Simulation summary

r2SCAN meta-GGA run on La2NiRh3Ga4 (P-4m2) finished: calculated band gap = 0.00 eV
r2SCAN meta-GGA run on Ba2CuAu (Pmc21) finished: field gradient Vzz (Cu) = 4.02 ×10²¹ V/m², field gradient's asymmetry (Cu) = 0.84, quadrupole coupling size (Cu) = 21.4 MHz, highest NQR line (Cu) = 11.9 MHz
r2SCAN meta-GGA run on Ti6InAl (P-6m2) finished: volume = 17.4 Å³/atom
r2SCAN meta-GGA run on SrCd2P2 (P-3m1) finished: distance to the next valence band = 0.00 eV
r2SCAN meta-GGA run on Sc3As (I-4) finished: states at the Fermi level per eV per atom of its element (Sc 3d) = 0.93, states at the Fermi level per eV per atom of its element (As 4s) = 0.011, states at the Fermi level per eV per atom of its element (As 4p) = 0.076
r2SCAN+U run on YbMnF6 (P-1) finished: magnetisation = 0.29 T
r2SCAN meta-GGA run on Sm4Pd10In21 (C2/m) finished: absorption of a small sphere in water (400 to 700 nm) = 15 μm²/μm³, absorption of a small sphere in water (700 to 1350 nm) = 4.6 μm²/μm³
r2SCAN meta-GGA run on Y3RhPt2In2Sn (Amm2) finished: shear modulus = 42.8 GPa, Young's modulus = 114 GPa, Poisson ratio = 0.33, density = 9.55 g/cm³, hydrostatic bulk modulus = 110 GPa, universal anisotropy index = 0.44
r2SCAN meta-GGA run on Cs3VO(CO3)(O2)2 (Cm) finished: electron mass (along b) = 7.6 m_e, electron mass (at 13° from a) = 10 m_e, electron mass (at 13° from the normal to the ab plane) = 12 m_e
r2SCAN meta-GGA run on As (Pm-3m) (remark: metallic, and in good metals electrons carry most of the heat) finished: bulk over shear modulus = 1.68, longitudinal sound speed = 4.96 km/s, transverse sound speed = 2.86 km/s, mean sound speed = 3.17 km/s, Debye temperature = 349 K, minimum lattice thermal conductivity = 0.81 W/(m K); vs experimental value: As (phase not stated): Debye temperature = 282 K (calorimetric, near 0 K, from T^3 law)
r2SCAN+U+rVV10 run on FrKMnCl4 (P21/m) finished: mean spins with what they induce (Mn) = 5 μB
r2SCAN+SOC run on CsICl6 (C2/c) finished: valence spin splitting = 0.00 meV, valence spin splitting coefficient α = 0.00 eV Å, conduction spin splitting = 0.00 meV, conduction spin splitting coefficient α = 0.00 eV Å